First-principles data

cobalt platinum oxide (CoPt3O6) (Cmmm); r²SCAN+U; G-modulus 81 GPa; modulus of elasticity in tension 217 GPa
potassium platinum bromide (K2PtBr4) (P4/mmm); HSE06; theoretical direct band gap 2.85 eV
chalcopyrite CuAlSe2; ensemble Monte Carlo (on r²SCAN's valleys corrected by HSE06); average electron velocity over the first 50 nm at 100 kV/cm 3.29 10⁷ cm/s; electron drift velocity v_d at E = 100 kV/cm 1.08 10⁷ cm/s
wolframite-type MnMoO4; r²SCAN+U with the gap of HSE06, with independent particles; imaginary refractive index k of the film at 365 nm 0.92; index of refraction of the film at 365 nm 2.81
RbCuBr2 (C2/c), (001) surface; r²SCAN+rVV10; surface energy γ 0.23 J/m²
Sn5Se4 (P21/c); r²SCAN+rVV10; volume 28.8 Å³/atom
rhenium nitride (Re2N) (P-31m); r²SCAN; spin polarization of the current (negative for minority spin) 0.00 %; ħω_p (minimum over directions) 4.99 eV; highest Drude plasma frequency along any direction 5.36 eV; ρλ product 9.8 10⁻¹⁶ Ω m²; ρλ figure of merit along the optimum axis 8.9 10⁻¹⁶ Ω m²; resistivity × electron MFP, worst axis 10.2 10⁻¹⁶ Ω m²
AlS (P63/mmc); r²SCAN+rVV10; net magnetization 0.00 Bohr magnetons per atom
ordered Mg0.75Zn0.25Se (P-43m), start: r²SCAN; GW (G0W0 from r²SCAN); theoretical energy gap 4.00 eV
Ba2TeBr2 (P-3m1); r²SCAN+rVV10; G-modulus 13 GPa; modulus of elasticity in tension 33 GPa
LiNi2Si (Fm-3m), (210) surface, no spin; r²SCAN; surface energy γ 1.77 J/m²
Ti3GeO8 (C222); r²SCANh; theoretical direct band gap 3.70 eV; mass density 4.30 g cm⁻³; ΔE vs. competing phases 32 meV/atom
lacunar spinel GaNb4Se8; r²SCAN; mass density 6.17 g cm⁻³; crystal binding energy relative to isolated atoms 4.72 eV atom⁻¹
SiSe (Cmc21); r²SCANh; theoretical energy gap 1.01 eV
calcium gallium oxide (Ca3Ga4O9) (Cmm2); G0W0 from r²SCAN; theoretical minimum direct G0W0 band gap without excitonic effects 5.38 eV
actinium manganese oxide (AcMn2O6) (P-31m); r²SCAN; bulk modulus B 149 GPa